Q: What does hybrid DFT (HSE06) give for a film, in (100) orientation, of YAu (about 11 Å thick, with Co for the outermost Au)?
A: The theoretical band-gap energy is 0.00 eV.

Task: estimate the hybrid DFT (HSE06) result for a (010)-oriented surface of monoclinic V9Ir (#12) (8.4 Å film).
Answer: theoretical band-gap energy 0.00 eV

Task: estimate the hybrid DFT (HSE06) result for a (100)-oriented surface of monoclinic FeIr2 (#12) (14.0 Å film) (remark: not the ground state).
Answer: theoretical band-gap energy 0.00 eV

Task: estimate the r²SCAN+D3(BJ)-ATM+SOC result for CaCuAs (I41md).
Answer: theoretical band-gap energy 0.00 eV